Task: estimate the r2SCAN meta-GGA result for a Si dangling bond (backed by two Si and one O) near the interface of SiO2 on Si(001) (model 3) (0.7 Å into the Si from interface 2, total charge 0, reaction: Si• + H2O → Si-OH + H) (remark: one path at one site in one model; the released atom ends up bonded, not free; an end point may not be fully relaxed; not checked against measurements).
Answer: initial-state energy relative to the isolated neutral dangling bond and gas-phase H2O 0.85 eV, transition-state energy, ETS, with the bare neutral dangling bond and H2O in the gas phase as the energy zero 0.91 eV and formation energy of the final state from the neutral dangling bond and gas-phase H2O -0.13 eV